Within r2SCAN+rVV10, BaB2Se4 [Cccm, orthorhombic] is found to have a κ_lat along the lowest-conductivity axis (T = 300 K, r2SCAN+rVV10) of 1.84 W/m-K, a wave-like tunneling fraction of the lattice thermal conductivity at 300 K from the Boltzmann transport equation with r2SCAN of 4 %, a mean fractional phonon linewidth ⟨Γ/ω⟩ at T = 300 K from vdW-corrected r²SCAN of 1.4 %, a ratio of the largest to the smallest principal lattice thermal conductivity at 300 K in r2SCAN with van der Waals interactions of 4.1, a phonon mean-free-path at a normalised accumulated thermal conductivity of 0.5 at 300 K (Peierls–Boltzmann equation, r²SCAN) of 18.0 nm and an isotropic average of the lattice thermal conductivity tensor at 300 K without isotopic disorder (phonon Boltzmann equation, r2SCAN meta-GGA) of 4.11 W/m-K.